First-principles data

Compound, Symmetry, Theory, Remark, Highest phonon wavenumber at q = 0 (without LO–TO splitting) [cm-1]
beta-SrCN2, R-3m, PBEsol, without LO-TO splitting, 2045